DFT results

## Sn$_{2}$NbTiO$_{6}$ (space group I4mm, tetragonal), +3% biaxial strain in (001), no Poisson relaxation
DFT (PBEsol) results
electronic density of states near the Fermi level (within about 0.2 eV): 0.253 states/eV per atom
E(ε) − E(0): 20.19 meV per atom
mean in-plane normal stress in the tension-positive convention: 8.216 GPa

## SiGe (space group Imm2, orthorhombic), (010) biaxial strain, ε = +0.5%
DFT (PBEsol) results
distance from silicon to the furthest atom in its first coordination sphere: 2.408 Å
strain perpendicular to the (010) plane: -0.232 %